DFT results

formula & space group & system & theory & computed electronic band gap [eV] \\
\hline
BiCuSeBr$_{2}$ & Cmcm, orthorhombic & spin polarisation off & HSE06+D3 & 1.28 \\